{"compound": "(101) Zr2Ni surface", "space_group": "I4/mcm, tetragonal", "system": "4.0 Å film", "method": "EAM (force field)", "surface energy [J/m²]": 1.96}
{"compound": "BaSrCa2Nb4O12", "space_group": "I4mm, tetragonal", "method": "LDA", "remark": "doubtful: it includes the strain energy of another functional's geometry", "energy of mixing from BaCaNb2O6 and SrCaNb2O6 in the P4mm structure [meV/atom]": 0.422}
{"compound": "2H-molybdenum disulphide", "system": "neutral interstitial sulfur (S_{i}), 24-atom cell", "method": "PBE+D3(BJ)", "remark": "doubtful: the cells may differ in a second way, such as a distortion that only some of them made, so their differences needn't come from the stated change", "largest shift of a host atom [Å]": 0.959}
{"compound": "tantalum", "system": "(001) thin film, about 10 Å thick, with Au for the outermost Ta", "method": "PBE", "calculated band gap [eV]": 0.00}
{"compound": "Mg2AlNbO6", "space_group": "R3, rhombohedral", "system": "gold atom occupying a magnesium lattice site (AuMg) (site 1 of 2), 25% Au", "method": "PBE", "net spin moment of the cell [μB]": 1, "largest spin moment on one atom [μB]": 0.466}
{"compound": "TiSTe", "space_group": "P3m1, trigonal", "system": "ultrathin sheet, 1 layer", "method": "r2SCAN+D3(BJ)", "cleavage energy [J/m²]": 0.40}
{"compound": "MoSSe", "system": "ultrathin sheet", "method": "PBEsol", "ionization potential [eV]": 5.60}
{"compound": "vanadium dioxide", "system": "(100) thin film, about 11 Å thick, with S for the outermost O", "method": "vdW-DF2", "net magnetic moment [μB per atom]": 0.33}
{"compound": "W2Mo3", "space_group": "C2/m", "system": "(100) surface, 19.4 Å film", "method": "r2SCAN", "work function [eV]": 4.10}
{"compound": "GeBiSbSe4", "space_group": "R3m", "system": "sheet, 2 layers", "method": "rev-vdW-DF2", "remark": "doubtful", "work function [eV]": 5.87}
{"compound": "ordered Hf0.75Ti0.25O2", "space_group": "Fmm2, orthorhombic", "system": "neutral oxygen-site vacancy (VO) (4-fold site), 24-atom cell", "method": "PBE", "remark": "doubtful: the result may have an error that comes from the set-up or the analysis", "mean outward shift of the defect site's first shell of neighbours [Å]": -0.140}
{"compound": "GeS2", "space_group": "P42/nmc", "system": "sheet, 2 layers", "experimental value": "bulk GeS2 (amorphous): optical gap = 3.2 eV (298 K, approximate)", "method": "HSE06@PBE", "calculated band gap [eV]": 2.37}
{"compound": "(001) fcc copper surface", "system": "10.7 Å film", "experimental value": "Cu (Fm-3m): mean surface energy = 1.78 J/m²", "method": "LDA", "remark": "doubtful: it includes the strain energy of another functional's geometry", "surface energy [J/m²]": 2.02}
{"compound": "CsCl-type CsAu", "space_group": "Pm-3m", "system": "(110) surface, 15.5 Å film", "method": "PBEsol", "remark": "doubtful: it includes the strain energy of another functional's geometry", "surface energy [J/m²]": 0.17}
{"compound": "(100) ordered InAs0.6Sb0.4 surface", "space_group": "I-4m2, tetragonal", "system": "8.9 Å film", "method": "PBE+D4", "ionization potential [eV]": 4.61}
{"compound": "(11-20) ZnAl3C3 surface", "space_group": "R3m, rhombohedral", "system": "8.4 Å film", "method": "PBEsol", "density of states within about 0.2 eV of the Fermi level [states/eV per atom]": 0.394}
{"compound": "Ru2Al3", "space_group": "I4/mmm", "method": "PET-MAD-S 1.6 (machine-learned potential)", "formation energy [eV per atom]": -0.76}
{"compound": "MgZn5O6", "space_group": "P31m", "system": "(10-10) surface, 9.7 Å film", "method": "PBEsol+D3", "electron affinity [eV]": 4.32}
{"compound": "(110) body-centered cubic tungsten surface", "system": "6.7 Å film", "method": "PBE", "density of states within about 0.2 eV of the Fermi level [states/eV per atom]": 0.880}
{"compound": "AlInN2", "space_group": "P4/mmm", "system": "(110) surface, 6.6 Å film", "method": "PBEsol", "surface energy [J/m²]": 0.79}
{"compound": "Ag5SnPbO6", "space_group": "P312, trigonal", "method": "PBE", "density of states within about 0.4 eV of the Fermi level [states/eV per atom]": 0.126}
{"compound": "(100) SnSi2Ge3 surface", "space_group": "I-4m2, tetragonal", "system": "8.1 Å film, hydrogen-capped", "method": "HSE06", "calculated smallest direct gap [eV]": 1.538}
{"compound": "LiAg7", "space_group": "Fm-3m, cubic", "system": "copper atom occupying a silver lattice site (CuAg) (next to 12 Ag), 1 in 28", "method": "PBE", "density of states within about 0.4 eV of the Fermi level [states/eV per atom]": 0.282}
{"compound": "SnGeSTe", "space_group": "R3m, rhombohedral", "system": "neutral antisite sulfur on the tellurium sublattice (STe), 28-atom cell", "method": "PBEsol", "calculated widest gap near the Fermi level [eV]": 0.230, "calculated gap between filled and empty levels [eV]": 0.230}